First-principles data

[r²SCAN] half-Heusler BiCoHf: density ρ = 12.79 g/cm³, average nearest-neighbor distance = 2.660 angstrom, a-axis lattice constant = 6.144 angstrom, mean Hf-site bond distance (CN = 4) = 2.660 angstrom
[GGA-PBE] CGeO₈Si₂ (space group P3), at 10 gigapascals: V/N = 12.5 Å^3/atom